DFT results

We ran HSE06 hybrid DFT on Bi12CO20 (R3, rhombohedral) and found that its volume is 16.4 Å³ per atom.